Simulation summary

At the PBE0-D3(BJ)/SMD//B3LYP-D4 level, the Ge–Si bond-breaking reaction in the etching of SiGe by aqueous HF$_2$⁻ with NH$_4$⁺, modeled by the GeH$_2$(OH)-SiH$_3$ cluster (with 3 extra waters treated explicitly, 1 mol L⁻¹ preassembled etchant, direct pathway involving no adduct) (remark: this method missed its lab check) shows a free energy of the pre-reaction complex with respect to the isolated reactants at 25 °C of 16.6 kJ mol⁻¹, a relative free energy of the TS (Ge-F formation, Ge-Si cleavage and H transfer, separated reactants = 0, 25 °C) of 147.6 kJ mol⁻¹ and a G$_{rel}$ of the product complex (25 °C, reference: infinitely separated reactants) of 2.6 kJ mol⁻¹.
At the LC-ωPBE-D3(BJ)/SMD//B3LYP-D4 level, Si-C scission of SiF$_3$-CH$_2$NH$_2$ by OH⁻ in water, modelling a low-k film before or after plasma exposure (associative pathway, 3 additional explicit waters, etchant concentration 1 mol/L) (remark: this method missed its lab check) shows a free energy of the pre-reaction complex with respect to the isolated reactants at 25 °C of 33.5 kJ mol⁻¹, a ΔG at 25 °C from the separated reactants to the first transition state (Si–O bond formation with hydrogen transfer) of 47.5 kJ mol⁻¹, a Gibbs energy change from the separated reactants to the first intermediate (adduct) at 25 °C of -62.5 kJ mol⁻¹, a free energy of the Si–O bond-forming/H-transfer transition state TS2 at 25 °C relative to the reactants at infinite separation of -17.8 kJ mol⁻¹, a free energy of intermediate 2 (an adduct) with respect to the isolated reactants at 25 °C of -53.3 kJ mol⁻¹ and a ΔG$_{TS3}$ (relative to separated reactants, Si-C breaking, H transfer, T = 25 °C) of 55.5 kJ mol⁻¹.
At the LC-ωPBE-D3(BJ)/SMD//B3LYP-D4 level, the reaction of Si(OSiH$_3$)$_3$–OSiH$_3$ (model compound for SiO$_2$) with H$_3$PO$_4$ and the H$_3$O⁺ ion that cleaves the Si–O linkage in water (1 M pre-complexed etchant, +3 explicit H2O, associative route) (remark: this method missed its lab check) shows a free energy of the pre-reaction complex with respect to the isolated reactants at 25 °C of 36.2 kJ mol⁻¹, a free energy of TS1 with respect to the isolated reactants at 25 °C (Si–O formation with 2 H transfers) of 66.7 kJ mol⁻¹, a ΔG(INT) vs. separated reactants (adduct, 25 °C) of 60.5 kJ mol⁻¹, a ΔG of TS2 vs. separated reactants (Si–O cleavage, 25 °C) of 75.9 kJ mol⁻¹ and a G$_{rel}$ of the product complex (25 °C, reference: infinitely separated reactants) of 33.6 kJ mol⁻¹.
According to PBE0-D3(BJ)/SMD//B3LYP-D4, aqueous Al-N scission with HF$_2$⁻ as the etching species (Al(NH$_2$)$_2$(NH$_3$)-NHAl(NH$_2$)$_2$(NH$_3$) cluster for AlN) (3 additional explicit water molecules, 1 M etchant, pathway in which the metal first binds the incoming group) (remark: this method missed its lab check; includes the metal's uptake of water; the metal may hold too few waters; forms with a further bridge, which can be much lower, were left out) has a free energy of the pre-reaction complex with respect to the isolated reactants at 25 °C of -188.5 kJ mol⁻¹, a ΔG$_{TS1}$ relative to the sum of the isolated reactants (Al–F bond making, T = 25 °C) of -150.7 kJ mol⁻¹, a ΔG of the intermediate vs. separated reactants (bond intact, new ligand other than H2O on the metal, 25 °C) of -189.1 kJ mol⁻¹, a ΔG of TS2 vs. separated reactants (Al–N cleavage, 25 °C) of -142.2 kJ mol⁻¹ and a G$_{rel}$ of the product complex (25 °C, reference: infinitely separated reactants) of -207.1 kJ mol⁻¹.
According to ωB97M-V/C-PCM//B3LYP-D4, H$_3$O⁺-mediated Hf–O bond hydrolysis in Hf(OH)$_3$–OHf(OH)$_3$ (HfO$_2$ cluster model) in aqueous solution (2 additional explicit water molecules, 1 M etchant, hydrolysis) (remark: this method missed its lab check; includes the metal's uptake of water; the metal may hold too few waters; forms with a further bridge, which can be much lower, were left out) has a free energy of the pre-reaction complex with respect to the isolated reactants at 25 °C of -148.6 kJ mol⁻¹, a Gibbs free energy of activation for Hf–O bond cleavage at 25 °C relative to the separated reactants of -88.9 kJ mol⁻¹ and a G$_{rel}$ of the product complex (25 °C, reference: infinitely separated reactants) of -86.5 kJ mol⁻¹.
At the PBE0-D3(BJ)/SMD//B3LYP-D4 level, the NH$_3$-assisted H$_2$O$_2$ oxidation of the Si-Si bond of the Si model cluster SiH$_2$F-SiH$_3$ in aqueous solution (stepwise oxidation mechanism, with 3 additional explicit waters, etchant as a preformed complex at 1 M) (remark: this method missed its lab check) shows a free energy of the pre-reaction complex with respect to the isolated reactants at 25 °C of 22.3 kJ mol⁻¹, a free energy of TS1 with respect to the isolated reactants at 25 °C (Si–O formation with 2 H transfers) of 23.8 kJ mol⁻¹, a ΔG(INT) vs. separated reactants (adduct, 25 °C) of 1.5 kJ mol⁻¹, a ΔG‡ of TS2 for Si–O formation with Si–Si cleavage, O–O cleavage and H transfer at 25 °C, measured from the separated reactants of 21.9 kJ mol⁻¹ and a G$_{rel}$ of the product complex (25 °C, reference: infinitely separated reactants) of -499.7 kJ mol⁻¹.
At the ωB97M-V/SMD//B3LYP-D4 level, the aqueous-phase oxidation of SiH(OH)-Si at its Si-Si bond (edge site, H-passivated Si10 cluster, (100) model) by H$_2$O$_2$ with NH$_3$ (stepwise oxidation mechanism, with 3 additional explicit waters, etchant as a preformed complex at 1 M) (remark: this method missed its lab check) shows a free energy of the pre-reaction complex with respect to the isolated reactants at 25 °C of 15.9 kJ mol⁻¹, a ΔG$_{TS1}$ relative to the sum of the isolated reactants (Si–O bond making, T = 25 °C) of 47.9 kJ mol⁻¹, a ΔG(INT) vs. separated reactants (adduct, 25 °C) of 33.1 kJ mol⁻¹, a ΔG‡ of TS2 for Si–O formation with Si–Si cleavage, O–O cleavage and H transfer at 25 °C, measured from the separated reactants of 40.1 kJ mol⁻¹ and a G$_{rel}$ of the product complex (25 °C, reference: infinitely separated reactants) of -482.6 kJ mol⁻¹.
According to PBE0-D3(BJ)/SMD//B3LYP-D4, the aqueous cleavage of the Si-O bond of Si(OH)2-O in the ring Si(OH)2O(SiH2O)2 (a cluster model of strained SiO2) by OH⁻ with N(CH3)4⁺ (1 M pre-complexed etchant, +3 explicit H2O, associative route) (remark: this method missed its lab check) has a free energy of the pre-reaction complex with respect to the isolated reactants at 25 °C of -26.8 kJ mol⁻¹, a free energy of TS1 with respect to the isolated reactants at 25 °C (Si–O formation with 2 H transfers) of 32.6 kJ mol⁻¹, a ΔG(INT) vs. separated reactants (adduct, 25 °C) of -7.2 kJ mol⁻¹, a ΔG of TS2 vs. separated reactants (Si–O cleavage, 25 °C) of 15.8 kJ mol⁻¹ and a G$_{rel}$ of the product complex (25 °C, reference: infinitely separated reactants) of -37.6 kJ mol⁻¹.
At the LC-ωPBE-D3(BJ)/SMD//B3LYP-D4 level, the aqueous cleavage of the Ti-N bond of Ti(OOH)(OH)2-NHTi(OH)3 (a cluster model of titanium nitride in peroxide) by OH⁻ (3 additional explicit water molecules, 1 M etchant, hydrolysis) (remark: this method missed its lab check; includes the metal's uptake of water; the metal may hold too few waters; forms with a further bridge, which can be much lower, were left out) shows a free energy of the pre-reaction complex with respect to the isolated reactants at 25 °C of -43.2 kJ mol⁻¹.
According to r2SCAN-D4/SMD//B3LYP-D4, HBr-mediated Ga–N bond scission in the GaN model cluster Ga(OH)$_2$(H$_2$O)-NHGa(OH)$_2$(H$_2$O) in water (extra explicit H2O: 3, etchant: 1 mol/L, preassociated, pathway: metal binds incoming ligand first) (remark: this method missed its lab check; includes the metal's uptake of water; the metal may hold too few waters; forms with a further bridge, which can be much lower, were left out) has a free energy of the pre-reaction complex with respect to the isolated reactants at 25 °C of -36.6 kJ mol⁻¹ and a ΔG$_{TS1}$ relative to the sum of the isolated reactants (Ga–Br bond making, T = 25 °C) of -22.8 kJ mol⁻¹.
At the ωB97M-V/SMD//B3LYP-D4 level, the Si-N cleavage reaction in silicon nitride wet etching by aqueous HF$_2$⁻ (model cluster Si(OH)$_3$-NHSiH$_3$) (no further explicit solvent waters, etchant at 1 M, associative pathway) (remark: this method missed its lab check; with so few waters the separated reactants lie too high, so the etchant seems too reactive) shows a free energy of the pre-reaction complex with respect to the isolated reactants at 25 °C of -5.0 kJ mol⁻¹, a ΔG$_{TS1}$ relative to the sum of the isolated reactants (Si–F bond making, T = 25 °C) of 23.0 kJ mol⁻¹, a Gibbs energy change from the separated reactants to the first intermediate (adduct) at 25 °C of 8.6 kJ mol⁻¹, a Gibbs energy ΔG of transition state 2 (transfer of hydrogen) relative to the infinitely separated reactants at 25 °C of 36.2 kJ mol⁻¹, a free energy of intermediate 2 (an adduct) with respect to the isolated reactants at 25 °C of 3.9 kJ mol⁻¹ and a ΔG(TS3, Si–N cleavage) vs. separated reactants at 25 °C of 6.4 kJ mol⁻¹.
At the LC-ωPBE-D3(BJ)/SMD//B3LYP-D4 level, Si–N bond cleavage by H$_3$PO$_4$ together with H$_3$O⁺ in the silicon nitride cluster model Si(NH$_2$)$_3$-NHSiH$_3$ in aqueous solution (1 M pre-complexed etchant, +3 explicit H2O, associative route) (remark: this method missed its lab check) shows a free energy of the pre-reaction complex with respect to the isolated reactants at 25 °C of -45.8 kJ mol⁻¹, a ΔG$_{TS1}$ relative to the sum of the isolated reactants (Si–O bond making, T = 25 °C) of -30.0 kJ mol⁻¹ and a TS3 free energy referenced to the free reactants (Si-O bond making, 25 °C) of -81.7 kJ mol⁻¹.
According to ωB97M-V/SMD//B3LYP-D4, aqueous In-N scission with HF$_2$⁻ as the etching species (In(OH)$_2$(H$_2$O)-NHIn(OH)$_2$(H$_2$O) cluster for InN) (3 additional explicit water molecules, 1 M etchant, pathway in which the metal first binds the incoming group) (remark: this method missed its lab check; includes the metal's uptake of water; the metal may hold too few waters; forms with a further bridge, which can be much lower, were left out) has a free energy of the pre-reaction complex with respect to the isolated reactants at 25 °C of -48.3 kJ mol⁻¹, a ΔG$_{TS2}$ relative to the free reactants (In-F bond forming, T = 25 °C) of -40.7 kJ mol⁻¹ and a ΔG(TS3, In–N cleavage) vs. separated reactants at 25 °C of -8.3 kJ mol⁻¹.
According to PBE0-D3(BJ)/SMD//B3LYP-D4, oxidation of the Si-Si bond of a cluster-model native oxide of silicon, SiH(OSiH$_3$)$_2$-SiH$_3$, by H$_2$O$_2$ with added NH$_3$ in water (stepwise oxidation mechanism, with 3 additional explicit waters, etchant as a preformed complex at 1 M) (remark: this method missed its lab check) has a free energy of the pre-reaction complex with respect to the isolated reactants at 25 °C of 31.7 kJ mol⁻¹, a ΔG(INT) vs. separated reactants (adduct, 25 °C) of 24.2 kJ mol⁻¹, a ΔG‡ of TS2 for Si–O formation with Si–Si cleavage, O–O cleavage and H transfer at 25 °C, measured from the separated reactants of 46.8 kJ mol⁻¹ and a G$_{rel}$ of the product complex (25 °C, reference: infinitely separated reactants) of -505.5 kJ mol⁻¹.
At the ωB97M-V/C-PCM//B3LYP-D4 level, cleavage of the Si-O bond in Si(CH$_2$NH$_2$)(OH)$_2$-OSiH$_3$ by aqueous OH⁻, a cluster model for low-k dielectrics and silane monolayers (associative pathway, 3 additional explicit waters, etchant concentration 1 mol/L) (remark: this method missed its lab check) shows a free energy of the pre-reaction complex with respect to the isolated reactants at 25 °C of -19.4 kJ mol⁻¹, a ΔG at 25 °C from the separated reactants to the first transition state (Si–O bond formation with hydrogen transfer) of 38.4 kJ mol⁻¹, a ΔG(INT) vs. separated reactants (adduct, 25 °C) of 7.9 kJ mol⁻¹, a ΔG of TS2 vs. separated reactants (Si–O cleavage, 25 °C) of 25.2 kJ mol⁻¹ and a G$_{rel}$ of the product complex (25 °C, reference: infinitely separated reactants) of -5.0 kJ mol⁻¹.
According to r2SCAN-D4/SMD//B3LYP-D4, Si–Si bond cleavage in the silicon cluster model SiH$_3$-SiH$_3$ by HF in water (no further explicit solvent waters, etchant at 1 M, direct pathway, no adduct) (remark: this method missed its lab check) has a free energy of the pre-reaction complex with respect to the isolated reactants at 25 °C of 17.2 kJ mol⁻¹, a ΔG(TS) relative to separated reactants (Si–F formation, Si–Si scission, H transfer, 25 °C) of 171.3 kJ mol⁻¹ and a G$_{rel}$ of the product complex (25 °C, reference: infinitely separated reactants) of -85.2 kJ mol⁻¹.
At the r2SCAN-D4/SMD//B3LYP-D4 level, the aqueous-phase oxidation of SiF$_2$-Si at its Si-Si bond (edge site, H-passivated Si10 cluster, (100) model) by H$_2$O$_2$ with HF (stepwise oxidation mechanism, with 3 additional explicit waters, etchant as a preformed complex at 1 M) (remark: this method missed its lab check) shows a free energy of the pre-reaction complex with respect to the isolated reactants at 25 °C of 31.3 kJ mol⁻¹, a ΔG(INT) vs. separated reactants (adduct, 25 °C) of 33.5 kJ mol⁻¹, a ΔG‡ of TS2 for Si–O formation with Si–Si cleavage, O–O cleavage and H transfer at 25 °C, measured from the separated reactants of 23.4 kJ mol⁻¹ and a G$_{rel}$ of the product complex (25 °C, reference: infinitely separated reactants) of -507.8 kJ mol⁻¹.
At the r2SCAN-D4/SMD//B3LYP-D4 level, the HCl-mediated oxidation of the Si-H linkage of cluster Si(GeH$_3$)$_3$-H (SiGe model) by H$_2$O$_2$ in H2O (+3 explicit H2O, [preassociated etchant] = 1 M, one-step oxidation) (remark: this method missed its lab check) shows a free energy of the pre-reaction complex with respect to the isolated reactants at 25 °C of 28.9 kJ mol⁻¹, a free-energy barrier relative to infinitely separated reactants, Si-O forms, H-O forms, Si-H breaks, O-O breaks, H transfer, 25 °C of 83.6 kJ mol⁻¹ and a G$_{rel}$ of the product complex (25 °C, reference: infinitely separated reactants) of -393.4 kJ mol⁻¹.
At the r2SCAN-D4/SMD//B3LYP-D4 level, aqueous Ge-O scission with OH⁻ as the etching species (Ge(OH)-OGeOH cluster for GeO) (associative pathway, 3 additional explicit waters, etchant concentration 1 mol/L) (remark: this method missed its lab check) shows a free energy of the pre-reaction complex with respect to the isolated reactants at 25 °C of 7.1 kJ mol⁻¹, a ΔG at 25 °C from the separated reactants to the first transition state (Ge–O bond formation with hydrogen transfer) of 7.6 kJ mol⁻¹, a Gibbs energy change from the separated reactants to the first intermediate (adduct) at 25 °C of -60.2 kJ mol⁻¹, a G$_{rel}$ of the 2nd TS (2 H transfers, T = 25 °C, zero at isolated reactants) of -13.0 kJ mol⁻¹, a free energy of intermediate 2 (an adduct) with respect to the isolated reactants at 25 °C of -19.7 kJ mol⁻¹ and a ΔG(TS3, Ge–O cleavage) vs. separated reactants at 25 °C of 9.7 kJ mol⁻¹.
At the LC-ωPBE-D3(BJ)/SMD//B3LYP-D4 level, the aqueous cleavage of the Si-Si bond of SiF3-SiH3 (a cluster model of silicon) by acid hydrolysis with H3O⁺ (3 further explicit waters, etchant at 1 mol/L, associative path) (remark: this method missed its lab check; probably too high, as the hydronium must stay beside the bond) shows a free energy of the pre-reaction complex with respect to the isolated reactants at 25 °C of 41.3 kJ mol⁻¹, a ΔG at 25 °C from the separated reactants to the first transition state (Si–O bond formation with hydrogen transfer) of 102.8 kJ mol⁻¹, a ΔG(INT) vs. separated reactants (adduct, 25 °C) of 65.8 kJ mol⁻¹, a free energy of the second transition state (Si–Si bond breaking with hydrogen transfer) with respect to the isolated reactants at 25 °C of 184.6 kJ mol⁻¹ and a G$_{rel}$ of the product complex (25 °C, reference: infinitely separated reactants) of -49.3 kJ mol⁻¹.
According to ωB97M-V/SMD//B3LYP-D4, the splitting of the W–N bond of WO$_2$(OH)-NHWO$_2$OH (a molecular model of the oxidised surface of tungsten nitride) on reaction with HF in water (3 additional explicit water molecules, 1 M etchant, pathway in which the metal first binds the incoming group) (remark: this method missed its lab check; includes the metal's uptake of water; the metal may hold too few waters; forms with a further bridge, which can be much lower, were left out) has a free energy of the pre-reaction complex with respect to the isolated reactants at 25 °C of -33.4 kJ mol⁻¹, a ΔG$_{TS1}$ relative to the sum of the isolated reactants (W–F bond making, T = 25 °C) of -25.4 kJ mol⁻¹, a ΔG of the intermediate vs. separated reactants (bond intact, new ligand other than H2O on the metal, 25 °C) of -27.4 kJ mol⁻¹ and a G$_{rel}$ of the product complex (25 °C, reference: infinitely separated reactants) of -118.3 kJ mol⁻¹.
At the ωB97M-V/C-PCM//B3LYP-D4 level, HF-mediated Si–O bond scission in the SiO$_2$ model cluster Si(OH)$_3$-OSi(OH)$_3$ in water (associative pathway, 6 additional explicit waters, etchant concentration 1 mol/L) (remark: this method missed its lab check) shows a free energy of the pre-reaction complex with respect to the isolated reactants at 25 °C of 14.7 kJ mol⁻¹, a ΔG$_{TS1}$ relative to the sum of the isolated reactants (Si–F bond making, T = 25 °C) of 55.5 kJ mol⁻¹, a Gibbs energy change from the separated reactants to the first intermediate (adduct) at 25 °C of 36.2 kJ mol⁻¹, a Gibbs energy ΔG of transition state 2 (transfer of hydrogen) relative to the infinitely separated reactants at 25 °C of 34.8 kJ mol⁻¹, a free energy of intermediate 2 (an adduct) with respect to the isolated reactants at 25 °C of 31.1 kJ mol⁻¹ and a ΔG(TS3, Si–O cleavage) vs. separated reactants at 25 °C of 32.2 kJ mol⁻¹.
At the ωB97M-V/SMD//B3LYP-D4 level, the aqueous oxidation of the Al-As bond of Al(OH)2(H2O)-AsH2 (a cluster model of AlAs) by H2O2 (3 further explicit waters, etchant at 1 mol/L, multistep oxidation) (remark: this method missed its lab check; includes the metal's uptake of water; the metal may hold too few waters) shows a free energy of the pre-reaction complex with respect to the isolated reactants at 25 °C of -4.5 kJ mol⁻¹, a ΔG$_{TS1}$ relative to the sum of the isolated reactants (Al–O bond making, T = 25 °C) of 10.2 kJ mol⁻¹, a free-energy difference at 25 °C (first intermediate, with the bond intact and a non-water entering group attached to the metal, minus separated reactants) of 4.1 kJ mol⁻¹, a G$_{rel}$ of the 2nd TS (2 H transfers, T = 25 °C, zero at isolated reactants) of 23.4 kJ mol⁻¹, a Gibbs free energy change at 25 °C from the separated reactants to the second intermediate, with the bond intact and a new non-water ligand on the metal center of -3.1 kJ mol⁻¹ and a TS3 Gibbs energy relative to the separated reactants at 25 °C (As-O formation, Al-As rupture, O-O rupture, H transfer) of 51.7 kJ mol⁻¹.
At the LC-ωPBE-D3(BJ)/SMD//B3LYP-D4 level, the aqueous oxidation of the Si-As bond of SiF3-AsH2 (a cluster model of arsenic-doped silicon) by peracetic acid (3 further explicit waters, etchant at 1 mol/L, multistep oxidation) (remark: this method missed its lab check) shows a free energy of the pre-reaction complex with respect to the isolated reactants at 25 °C of 34.5 kJ mol⁻¹, a ΔG at 25 °C from the separated reactants to the first transition state (Si–O bond formation with hydrogen transfer) of 38.3 kJ mol⁻¹, a ΔG(INT) vs. separated reactants (adduct, 25 °C) of 25.4 kJ mol⁻¹, a ΔG(TS2) vs. separated reactants (As–O forming, Si–As and O–O breaking, H transfer, 25 °C) of 84.5 kJ mol⁻¹ and a G$_{rel}$ of the product complex (25 °C, reference: infinitely separated reactants) of -384.1 kJ mol⁻¹.